Simulation summary

According to DFT (r2SCAN), Ti3V3C4Si2 (space group P3m1, No. 156) has a density of states within about 0.4 eV of the Fermi level of 0.389 states/eV per atom.